First-principles data

Formula & Symmetry & Case & Functional & Remark & ⟨v$_{F}$⟩ [10⁵ m/s] \\
\hline
AgInOTe & #156 & on the lattice of AgInOSe & DFT-LDA & doubtful & 4.576 \\
HgZn$_{2}$Sn & #216 & at 3 GPa & WC & - & 11.66 \\